First-principles data

* ScAl2N3 in P3m1, using the GaAl2N3 cell parameters: SCAN computed energy gap 3.35 eV
* D022 NbPd3, -0.8% equibiaxial strain in (100): r²SCAN computed energy gap 0.00 eV
* HfZr3S8 in P1, -2.4% uniaxial strain along [100]: HSE06@PBE computed energy gap 1.60 eV
* thortveitite-type manganese pyrophosphate in C2/m, -1% equibiaxial strain in (100): r²SCAN computed energy gap 2.83 eV